trigonal Hf1 Mo1 Nb1 (P3m1)
functional: GGA-PBEsol
formation energy: -0.01 eV per atom

monoclinic Ag2 Ba2 Se1 Te2 (C2/m)
functional: r²SCAN+D3(BJ)
remark: doubtful: it includes the strain energy of another functional's geometry
formation energy: -1.27 eV per atom